chemisorbed oxygen on Be(0001) with +3.6% lattice strain by r2SCAN (VASP) => O adsorption energy at 1/4 ML coverage -4.15 eV, differential adsorption energy of oxygen on going from 1/4 to 1/2 monolayer -4.46 eV, incremental adsorption energy of O from 1/2 to 1 ML coverage -3.77 eV, adsorbate-induced work function change at 1/4 ML 0.28 eV, O–surface stretching frequency at 1/4 ML 435 1/cm
insertion reaction GaH + ClH2Si–F → ClH2Si–GaH–F by CCSD(T) at the basis limit => insertion TS energy relative to isolated reactants 72.75 kJ mol⁻¹, ΔE_rxn -24.06 kJ mol⁻¹
In_Si defect at film site 2 of Si/a-Ti0.50Si0.50 interface sample 3 (coordination environment: 4 Ti, 4 Si) by PET-MAD (a learned potential, unrelaxed) => segregation energy E_seg from the bulk -0.236 eV
Σ9(221) GB in copper with interstitial C at site 3 in a 2-fold supercell by PET-MAD (a learned potential) => GB segregation energy E_seg per defect -0.546 eV, grain boundary excess volume 0.326 Å
Sb at film void site 1 (neighbors Ti ×3, Si ×5) in a-Ti0.50Si0.50/Si contact stack sample #11 by r2SCAN (VASP, relaxed, spin orbit: False) => segregation energy E_seg from the bulk -0.477 eV, change in n-type Schottky barrier height -0.0456 eV, excess volume introduced by the dopant 19.3 Å³
phosphorus impurity occupying germanium site 3 in plane 5, surrounded by 3 Ge and 1 Si, at an amorphous Ti0.50(Si,Ge)0.50 contact on Si0.5Ge0.5 (sample 9) by r2SCAN meta-GGA => excess volume introduced by the dopant 0.692 Å³, residual energy following removal of the dopant impurity 0.00047 eV, magnitude of the residual volume change after removing the dopant 0.84 Å³
O on the Ru(0001)-supported Ir monolayer with an interlayer of V (slab strained by +2.5%) by PET-MAD (a learned potential) => O adsorption energy at 1/4 ML coverage -2.10 eV, differential adsorption energy of oxygen on going from 1/4 to 1/2 monolayer -1.81 eV, incremental adsorption energy of O from 1/2 to 1 ML coverage -0.692 eV, O–surface stretching frequency at 1/4 ML 470 1/cm
O hopping along Si¹⁺-O-Si³⁺ at a Si(111)/SiO2 interface, model E (across 33: Si-O-Si 142°) by PET-MAD (a learned potential) => ΔE of the hop 0.000122 eV, migration energy barrier 0.692 eV
atomic oxygen on the Ru(0001) surface following a 1.5 L O2 exposure at 200 K by kinetic Monte Carlo on the mean of r2SCAN and BEEF-vdW => O adatom coverage 0.37 ML
a-Ti0.50(Si,Ge)0.50/Si0.5Ge0.5 interface (wide sample 3) with S in a cavity of the amorphous film (site 1, surrounded by 1 Ti, 3 Ge and 3 Si atoms) by PET-MAD (a learned potential, unrelaxed) => segregation energy E_seg from the bulk 0.866 eV
Mo Σ3(112) GB with S (site 1) and C (site 2) interstitials in a 3× supercell by PET-MAD (a learned potential) => GB segregation energy E_seg per defect -0.358 eV, grain boundary energy per unit area 0.271 J/m², grain boundary excess volume 0.561 Å
O2 on -4%-strained, adsorbate-free Cu(111) by BEEF-vdW (Quantum ESPRESSO) => Ea for O2 dissociation 0.00 eV, energy of dissociative adsorption of O2 -2.77 eV, work function prior to adsorption of O2 5.13 eV
O hopping along CH2(for O)-Si⁴⁺-SiH2(for O) at a Si(001)/SiO2 interface, model B (around 30: Si-O-Si 153° and 157°) at -1.5% strain with charge +1 by PET-MAD (a learned potential) => ΔE of the hop -1.86 eV, migration energy barrier 1.80 eV
phosphorus atom moving along the Si³⁺–O–Si³⁺ unit (site 6, bond angle 137°) at the boundary between (001) silicon and SiO2 in model B by PET-MAD (a learned potential) => ΔE of the hop -0.127 eV, migration energy barrier 0.207 eV
hydrogen-decorated Σ5(310) grain boundary of tungsten (solute in interstice 1, 2-fold supercell) by r2SCAN (our DFT code, relaxing) => GB segregation energy E_seg per defect -1.04 eV, grain boundary excess volume 0.339 Å, specific resistance 1.109 fΩ m²
boron impurity occupying germanium site 3 in plane 4, surrounded by 1 Ge and 3 Si, at an amorphous Ti0.50(Si,Ge)0.50 contact on Si0.5Ge0.5 (sample 6) by r2SCAN (VASP, relaxed) => segregation energy E_seg from the bulk -0.194 eV, change in n-type Schottky barrier height 0.564 eV, excess volume introduced by the dopant -15.9 Å³